Li₂KSb (space group R3m) / BLYP / shear modulus (Hill average): 9.58 GPa / Young's modulus (Hill average): 23.90 GPa / elastic constant C11: 47.85 GPa / elastic constant C12: 7.24 GPa / elastic constant C13: 0.55 GPa
NaLiCd3O4 (space group Cm) / MACE-MPA-0 (machine-learned potential) / shear modulus (Hill average): 19.11 GPa / Young's modulus (Hill average): 51.63 GPa / Poisson's ratio (Hill average): 0.351 / longitudinal speed of sound in a polycrystal: 3.945 km/s / transverse speed of sound in a polycrystal: 1.891 km/s / elastic Debye temperature: 257.3 K
MgS₂O₆ (space group R3) / SevenNet-0+D3(BJ) (machine-learned potential) / shear modulus (Hill average): 13.14 GPa / Young's modulus (Hill average): 32.42 GPa / elastic constant C11: 66.43 GPa / elastic constant C12: 10.89 GPa / elastic constant C13: 2.12 GPa / elastic constant C33: 32.80 GPa
Co₂AgBO₄ (space group I4̄2m) / DFT (PBEsol) (remark: not the ground state) / shear modulus (Hill average): 41.69 GPa / Young's modulus (Hill average): 115.8 GPa / elastic constant C11: 228.1 GPa / elastic constant C12: 170.6 GPa / elastic constant C13: 152.5 GPa / elastic constant C33: 184.4 GPa
InHgPS (space group R3m) / PET-MAD-S 1.6 (machine-learned potential) / shear modulus (Hill average): 23.18 GPa / Young's modulus (Hill average): 61.59 GPa / elastic constant C11: 93.10 GPa / elastic constant C12: 41.34 GPa / elastic constant C13: 39.27 GPa / elastic constant C33: 115.5 GPa
Zr4PdZn (space group P4/mmm) / PET-OMat-S (machine-learned potential) / shear modulus (Hill average): 35.93 GPa / Young's modulus (Hill average): 96.48 GPa / elastic constant C11: 148.9 GPa / elastic constant C12: 67.68 GPa / elastic constant C13: 92.66 GPa / elastic constant C33: 115.5 GPa
B₂NP (space group I4̄2d) / SevenNet-l3i5 (machine-learned potential) / shear modulus (Hill average): 141.3 GPa / Young's modulus (Hill average): 348.4 GPa / elastic constant C11: 347.2 GPa / elastic constant C12: 168.2 GPa / elastic constant C13: 135.7 GPa / elastic constant C33: 379.9 GPa
VCsTeSe₂ (space group P1̄) / DFT (PBEsol) / shear modulus (Hill average): 6.48 GPa / Young's modulus (Hill average): 16.54 GPa / highest zone-centre vibration of the computed cell: 359.5 cm⁻¹ / Poisson's ratio (Hill average): 0.275 / longitudinal speed of sound in a polycrystal: 2.053 km/s / transverse speed of sound in a polycrystal: 1.143 km/s
In₅P₄As (space group I4̄m2) / GFN1-xTB (tight binding) / shear modulus (Hill average): 22.87 GPa / Young's modulus (Hill average): 61.36 GPa / elastic constant C11: 100.8 GPa / elastic constant C12: 38.96 GPa / elastic constant C13: 53.73 GPa / elastic constant C33: 85.65 GPa
IrRuTaMg (space group F4̄3m) / DFT-LDA / shear modulus (Hill average): 126.7 GPa / Young's modulus (Hill average): 324.7 GPa / elastic constant C11: 409.5 GPa / elastic constant C12: 166.7 GPa / elastic constant C44: 130.3 GPa / Poisson's ratio (Hill average): 0.281
MgY2Ag (space group Fm-3m) / PET-OMat-S (machine-learned potential) / shear modulus (Hill average): 22.28 GPa / Young's modulus (Hill average): 58.23 GPa / elastic constant C11: 68.29 GPa / elastic constant C12: 41.28 GPa / elastic constant C44: 31.15 GPa / Poisson's ratio (Hill average): 0.307
BeCN₂ (space group I4̄m2) / DFT (PBEsol) / shear modulus (Hill average): 35.72 GPa / Young's modulus (Hill average): 97.73 GPa / elastic constant C11: 210.1 GPa / elastic constant C12: 9.01 GPa / elastic constant C13: 85.45 GPa
AuZrGe₂ (space group P4/nmm) / HSE06 hybrid DFT / shear modulus (Hill average): 61.45 GPa / Young's modulus (Hill average): 158.7 GPa / elastic constant C11: 198.9 GPa / elastic constant C12: 110.8 GPa / elastic constant C13: 87.97 GPa / elastic constant C33: 176.7 GPa
MgCaS₂ (space group P4/mmm) / PET-MAD-S 1.6 (machine-learned potential) / shear modulus (Hill average): 46.35 GPa / Young's modulus (Hill average): 113.2 GPa / elastic constant C11: 128.2 GPa / elastic constant C12: 43.48 GPa / elastic constant C13: 30.62 GPa / elastic constant C33: 142.2 GPa
PdYAs (space group P6₃mc) / PET-OMAD-S (machine-learned potential) / shear modulus (Hill average): 44.45 GPa / Young's modulus (Hill average): 116.5 GPa / elastic constant C11: 205.8 GPa / elastic constant C12: 116.4 GPa / elastic constant C13: 63.59 GPa / elastic constant C33: 105.9 GPa
CuMgF₄ (space group P2₁/c) / SevenNet-l3i5 (machine-learned potential) / shear modulus (Hill average): 33.00 GPa / Young's modulus (Hill average): 86.62 GPa / Poisson's ratio (Hill average): 0.312 / longitudinal speed of sound in a polycrystal: 5.572 km/s / transverse speed of sound in a polycrystal: 2.910 km/s / elastic Debye temperature: 427.7 K
AlNbO4 (space group Pnc2) / DFT (PBEsol) / shear modulus (Hill average): 80.35 GPa / Young's modulus (Hill average): 212.6 GPa / Poisson's ratio (Hill average): 0.323 / longitudinal speed of sound in a polycrystal: 7.793 km/s / transverse speed of sound in a polycrystal: 3.986 km/s
AlGaInP₃ (space group P3m1) / PET-OMAD-S (machine-learned potential) / shear modulus (Hill average): 36.55 GPa / Young's modulus (Hill average): 94.14 GPa / elastic constant C11: 128.4 GPa / elastic constant C12: 49.35 GPa / elastic constant C13: 41.28 GPa / elastic constant C33: 145.8 GPa
Rh₃BaGe₂ (space group P6/mmm) / DFT (PBEsol) / shear modulus (Hill average): 72.79 GPa / Young's modulus (Hill average): 186.4 GPa / elastic constant C11: 219.6 GPa / elastic constant C12: 63.70 GPa / elastic constant C13: 118.2 GPa / elastic constant C33: 265.8 GPa
Zn₃Ag₃Au₃Zr₂Hf (space group Imm2) / PET-OMat-S (machine-learned potential) / shear modulus (Hill average): 23.04 GPa / Young's modulus (Hill average): 64.91 GPa / highest zone-centre vibration of the computed cell: 186.1 cm⁻¹ / energy of mixing from HfAuAgZn and ZrAuAgZn in the F-43m structure: -0.161 meV/atom / Poisson's ratio (Hill average): 0.409 / longitudinal speed of sound in a polycrystal: 3.627 km/s
MoWTa₂ (space group P4/mmm) / PET-OMAD-S (machine-learned potential) / shear modulus (Hill average): 56.95 GPa / Young's modulus (Hill average): 157.5 GPa / elastic constant C11: 312.7 GPa / elastic constant C12: 179.6 GPa / elastic constant C13: 179.0 GPa / elastic constant C33: 316.0 GPa
CsK3Pb4O6 (space group R3) / MACE-MPA-0 (machine-learned potential) / shear modulus (Hill average): 10.60 GPa / Young's modulus (Hill average): 26.29 GPa / highest zone-centre vibration of the computed cell: 550.1 cm⁻¹ / energy of mixing from K2Pb2O3 and Cs2Pb2O3 in the I213 structure: 7.896 meV/atom / Poisson's ratio (Hill average): 0.240 / longitudinal speed of sound in a polycrystal: 2.351 km/s
BaSrZn₂SiAl (space group P3m1) / DFT (PBEsol) / shear modulus (Hill average): 21.54 GPa / Young's modulus (Hill average): 55.56 GPa / elastic constant C11: 77.06 GPa / elastic constant C12: 40.68 GPa / elastic constant C13: 27.52 GPa / elastic constant C33: 58.37 GPa
Mg₃BeS₂Se₂ (space group R3m) / PET-OMAD-S (machine-learned potential) / shear modulus (Hill average): 18.87 GPa / Young's modulus (Hill average): 50.91 GPa / elastic constant C11: 85.00 GPa / elastic constant C12: 40.54 GPa / elastic constant C13: 36.52 GPa / elastic constant C33: 110.2 GPa
Be₄Te₃O (space group P4̄3m) / AM05 / shear modulus (Hill average): 46.87 GPa / Young's modulus (Hill average): 116.5 GPa / elastic constant C11: 117.4 GPa / elastic constant C12: 54.80 GPa / elastic constant C44: 61.41 GPa / Poisson's ratio (Hill average): 0.243
TiZr₂HfO₈ (space group Cmmm) / PET-OMAD-S (machine-learned potential) / shear modulus (Hill average): 73.66 GPa / Young's modulus (Hill average): 197.8 GPa / Poisson's ratio (Hill average): 0.342 / longitudinal speed of sound in a polycrystal: 7.048 km/s / transverse speed of sound in a polycrystal: 3.451 km/s / elastic Debye temperature: 503.9 K
CdAg₂GeS₂Se₂ (space group C2) / DFT (PBEsol) / shear modulus (Hill average): 16.13 GPa / Young's modulus (Hill average): 44.30 GPa / highest zone-centre vibration of the computed cell: 353.4 cm⁻¹ / Poisson's ratio (Hill average): 0.373 / longitudinal speed of sound in a polycrystal: 3.836 km/s / transverse speed of sound in a polycrystal: 1.725 km/s
In₅Sb₃Te₃ (space group Pmm2) / DFT (PBEsol) / shear modulus (Hill average): 13.40 GPa / Young's modulus (Hill average): 34.43 GPa / Poisson's ratio (Hill average): 0.285 / longitudinal speed of sound in a polycrystal: 2.816 km/s / transverse speed of sound in a polycrystal: 1.544 km/s / elastic Debye temperature: 155.9 K
Al₂GaInP₂Sb₂ (space group P2) / PET-MAD-S 1.6 (machine-learned potential) / shear modulus (Hill average): 31.41 GPa / Young's modulus (Hill average): 80.17 GPa / highest zone-centre vibration of the computed cell: 374.6 cm⁻¹ / energy of mixing from InAlPSb and GaAlPSb in the P2221 structure: 7.154 meV/atom / Poisson's ratio (Hill average): 0.276 / Vickers hardness (empirical estimate): 4.743 GPa
NbTa₂AsSb₂ (space group Amm2) / PET-OMAD-S (machine-learned potential) / shear modulus (Hill average): 84.24 GPa / Young's modulus (Hill average): 212.0 GPa / Poisson's ratio (Hill average): 0.259 / longitudinal speed of sound in a polycrystal: 4.852 km/s / transverse speed of sound in a polycrystal: 2.769 km/s / elastic Debye temperature: 340.5 K
Cu2SiS3 (space group Imm2) / DFT (PBEsol) / shear modulus (Hill average): 37.28 GPa / Young's modulus (Hill average): 98.78 GPa / Poisson's ratio (Hill average): 0.325 / longitudinal speed of sound in a polycrystal: 5.939 km/s / transverse speed of sound in a polycrystal: 3.025 km/s
Rb2CaMgF6 (space group Fm-3m) / SevenNet-l3i5+D3(BJ) (machine-learned potential) / shear modulus (Hill average): 34.66 GPa / Young's modulus (Hill average): 87.04 GPa / elastic constant C11: 117.6 GPa / elastic constant C12: 30.24 GPa / elastic constant C44: 29.68 GPa / Poisson's ratio (Hill average): 0.256